DFT results

[r2SCAN] Ba6Ge5N2 in Pmmn: N 2p PDOS per atom integrated over occupied states = 4.5, DOS-weighted average of E − EF over occupied N 2p states = -2.57 eV
[r2SCAN] trigonal Cr₄TiZr in P-3m1: absolute value of eQV_zz/h at the titanium nucleus = 1.51 MHz, highest NQR transition frequency for Ti = 0.317 MHz
[r2SCAN] rhombohedral CuRu₂Sc₄Sn in R-3m: Vzz at the Ru nucleus = -0.12 ×10²¹ V/m², EFG asymmetry (Ru) = 0.00, absolute value of eQV_zz/h at the ruthenium nucleus = 1.37 MHz, highest NQR transition frequency for Ru = 0.411 MHz, Vzz at the Cu nucleus = 0.69 ×10²¹ V/m², EFG asymmetry (Cu) = 0.00
[r2SCAN] orthorhombic NbPtRu in Cmcm, Ru-99 Moessbauer spectrometry: δIS (Ru, rel. to Ru metal) = -0.10 mm/s, Ru Mössbauer quadrupole coupling constant e²qQ = 0.03 mm/s